| Crystal | Space group | System | Theory | Remark | Result |
|---|---|---|---|---|---|
| Sr2Ir4GeSb3 | P-4m2 | - | r²SCAN | doubtful: the average over energy may be far from the value at the Fermi level itself, and can even change the other way | density of states within about 0.4 eV of the Fermi energy 0.498 states/eV per atom |
| InAl2BP4 | Pm | Sn_P (site 4 of 4), 1/16 substitution | LDA | doubtful | total spin moment per cell 0.421 Bohr magnetons; highest spin moment of any atom 0.078 Bohr magnetons |
| La2Rh2Bi | - | slab cut parallel to the (100) plane, ~8 Å thick, indexed on the ordered crystal's axes, outermost La replaced by Nd | MS1 | - | density of states within about 0.2 eV of the Fermi energy 0.463 states/eV per atom; spin polarisation in the vicinity of the Fermi level 1.87 %; highest spin moment of any atom 2.716 Bohr magnetons |
| Pt4AgZn5 | P4/mmm | - | r²SCAN | - | density of states within about 0.2 eV of the Fermi energy 0.224 states/eV per atom |
| SrSiO3 | P-1 | Na substituting for Sr (site 3 of 3), 1 in 6 | r²SCAN | - | lattice parameter along the a axis 6.942 Å; unit-cell edge length b 6.929 Å; cell length c 9.831 Å; average distance from the impurity site to the 6 nearest atoms 2.570 Å; relative change in volume per atom -0.233 % |
| (11-20)-oriented InAl3PAs3 surface | P3m1 | 10.1 Å thin film | r2SCAN+D3(BJ) | - | electron affinity 3.80 eV |
| MgGa2S2Te2 | P1 | - | TASK | - | direction-averaged hole mass mh (harmonic mean) 1.026 m_e |
| (100)-oriented Ag2SnS2Se surface | Cmc21 | 12.2 Å thin film | HISS+SOC | - | ionisation energy 6.30 eV |
| TiRh2 | - | slab cut parallel to the (010) plane, t ≈ 12 Å, outermost Ti atoms replaced with Mn | r²SCAN | - | vacuum work function 4.81 eV |
| TeO3 | C2/m | 2D sheet, 1L nanosheet | N12-SX | - | ionisation energy 10.59 eV |
| Ca6GaAl | I4/mmm | - | r²SCAN | - | atomic volume 33.7 Å³/atom |
| AlOCl | Pca21 | - | r2SCAN+rVV10 | - | CBM effective mass 0.48 m_e |